Computed values

When Al4NiFeY2 (Amm2, No. 38) is calculated with DFT-r2SCAN, the largest spin moment within a sphere is 2.14 μB. We ran DFT-r2SCAN on SnAuY2 (Amm2, No. 38) and found that its mean Bader charge (Y) is 1.71 e, its mean Bader charge (Au) is -1.88 e and its mean Bader charge (Sn) is -1.54 e. We ran DFT-r2SCAN on Hf2Na6O7 (P-1, No. 2) and found that its calculated band gap is 3.45 eV. We ran DFT-r2SCAN on AlZnZr4C2 (P-6m2, No. 187) and found that its nearest neighbours (Zr–C) is 2.30 Å, its nearest neighbours (Zr–Zn) is 3.01 Å and its nearest neighbours (Zr–Al) is 3.05 Å.